Computed values

Task: estimate the SevenNet-l3i5 (machine-learned potential) result for the $\mathrm{Vac_{Ni}}^{0}$ defect (site 3 of 3) in PtNi$_3$Si$_4$ (space group Pm) (32-atom simulation cell, with respect to the elemental phases).
Answer: E$_f$ 1.5 eV

Task: estimate the GGA-PBE result for a neutral Sc vacancy in ScAl2N3 (space group P3m1) (24-atom cell, from the pure elements) (remark: doubtful: it includes the strain energy of another functional's geometry).
Answer: E$_f$ 8.8 eV